Simulation summary

Au1 Zn5 in No. 11, (100)-oriented surface, 7.7 Å thick film | PBEsol | electron work function: 4.44 eV